First-principles data

1. CdHgTe2 (space group P3m1): DFT (PBEsol) lowest optical phonon at the zone centre (negative if imaginary) 22.79 cm⁻¹